DFT results

Ta6Ru7 (P-1), (001)-oriented surface, slab: large
functional: learned potential, on a structure that it relaxed and DFT didn't
adsorption energy of H by a learned potential, on a structure that it relaxed and DFT didn't: -0.40 eV

LiNi2Sn2 (P-3m1), (11-20)-oriented surface
functional: DFT-r2SCAN
remark: on (11−20), O next to Li, H to Ni
barrier to splitting gaseous H2O in r2SCAN: 0.19 eV
barrier to splitting adsorbed H2O in r2SCAN: 0.92 eV
transition-state energy for splitting H2O in r2SCAN: 0.19 eV

ordered ZnSn0.5Si0.5As2 (I-4), interstitial H (H_{i})
functional: r2SCAN, against HSE06's band edges
defect's donor level, below the conduction-band bottom: 0.60 eV
defect's acceptor level, above the valence-band top: 0.76 eV
defect's deepest level, from the nearer band edge: 0.60 eV
formation energy of interstitial H⁺ at the valence-band top: 1.08 eV

BaRuO3 (Pn-3)
functional: DFT-r2SCAN
energy of formation: -1.88 eV per atom

Li2ZnF4 (R-3), (0001)-oriented surface
functional: DFT-r2SCAN
surface energy: 0.47 J/m²

ordered LiBaSr0.5Ca0.5SiN3 (Cc)
functional: DFT-HSE06
computed band gap: 2.74 eV

Mo3ZnSi5 (C2)
functional: DFT-r2SCAN
energy of formation: -0.36 eV per atom

Mg2ZnCrN4 (I-42m)
functional: DFT-HSE06
computed least direct gap: 2.85 eV

Hf8Ti24CuC20S16 (P3m1)
functional: DFT-r2SCAN
computed band gap: 0.00 eV

CeHfO4 (I4_1/a)
functional: DFT-r2SCAN
density: 8.50 g/cm³
energy above competing phases: 70 meV/atom
cohesive energy: 7.31 eV/atom

Zr3Pb2C2 (P-3m1), (0001) surface
functional: DFT-r2SCAN
adsorption energy of whole H2O in r2SCAN: -0.10 eV

Cs8NiPt3As8 (C2/m), (100)-oriented surface, slab: large
functional: the study of adsorption in HSE06 (starting from r2SCAN's structures)
adsorption energy of CO by HSE06: -0.52 eV

NaNb9C6S6 (P-31m)
functional: DFT-r2SCAN
shear modulus: 50 GPa
Young's modulus: 124 GPa

LiYO2 (R-3m), (0001)-oriented surface
functional: DFT-r2SCAN
surface energy: 0.60 J/m²

Sc13N15 (I4mm)
functional: DFT-r2SCAN
energy of formation: -1.97 eV per atom

K12SiTe3F10 (Im-3m)
functional: G0W0 with the Bethe-Salpeter equation (from r2SCAN)
computed optical gap by G0W0 and the Bethe-Salpeter equation: 4.24 eV
energy of the lowest direct exciton by G0W0 and the Bethe-Salpeter equation: 4.24 eV
computed binding energy of the exciton that the optical gap counts: 0.61 eV